Calculated properties

When [Ru(C<sub>7</sub>H<sub>6</sub>N<sub>2</sub>)(H<sub>2</sub>O)<sub>5</sub>]3+ in water (octahedral, doublet, ligand bound by 1 ring N, protonated at ring N; ligand, in any protonation state: benzimidazole) is calculated with B3LYP-D4/C-PCM with no outer waters, the distance from the Ru center to the ligand's coordinated ring nitrogen is 1.994 Å, the shortest Ru–OH2 bond length is 2.046 Å and the max. ruthenium–water bond length r(Ru–O<sub>w</sub>) is 2.094 Å.
When the aqueous [Ru(C<sub>3</sub>H<sub>4</sub>N<sub>2</sub>)(OH)(H<sub>2</sub>O)<sub>4</sub>]⁺ ion (octahedral, singlet, ligand bound by 1 ring N, protonated at ring N; ligand, in any protonation state: imidazole) is calculated with B3LYP-D4/C-PCM with no outer waters, the distance from the Ru center to the ligand's coordinated ring nitrogen is 2.032 Å, the Ru–OH bond length is 2.068 Å, the shortest Ru–OH2 bond length is 2.146 Å and the max. ruthenium–water bond length r(Ru–O<sub>w</sub>) is 2.211 Å.
When [Ru(C<sub>3</sub>H<sub>4</sub>N<sub>2</sub>)(H<sub>2</sub>O)<sub>5</sub>]3+ in water (octahedral, doublet, ligand bound by 1 ring N, protonated at ring N; ligand, in any protonation state: pyrazole) is calculated with B3LYP-D4/C-PCM with no outer waters, the distance from the Ru center to the ligand's coordinated ring nitrogen is 1.984 Å, the shortest Ru–OH2 bond length is 2.038 Å and the max. ruthenium–water bond length r(Ru–O<sub>w</sub>) is 2.098 Å.
We ran B3LYP-D4/C-PCM with no outer waters on aqueous [Ru(C7H6N2)(OH)(H2O)4]²⁺ (octahedral, doublet, ligand bound by 1 ring N, protonated at ring N; ligand, in any protonation state: benzimidazole) and found that its distance from the Ru center to the ligand's coordinated ring nitrogen is 2.029 Å, its Ru–OH bond length is 1.919 Å, its shortest Ru–OH2 bond length is 2.107 Å and its max. ruthenium–water bond length r(Ru–O<sub>w</sub>) is 2.128 Å.
When the aqueous [Ru(C<sub>7</sub>H<sub>3</sub>NO<sub>4</sub>)(H<sub>2</sub>O)<sub>3</sub>]⁺ ion (distorted octahedral, doublet, ligand bound by 2 carboxyl O and 1 ring N; ligand, in any protonation state: dipicolinate) is calculated with B3LYP-D4/C-PCM with no outer waters, the distance from the Ru center to the ligand's coordinated ring nitrogen is 1.967 Å, the length of the bond between Ru and the carboxyl O of the ligand is 2.036 Å, the shortest Ru–OH2 bond length is 2.078 Å and the max. ruthenium–water bond length r(Ru–O<sub>w</sub>) is 2.116 Å.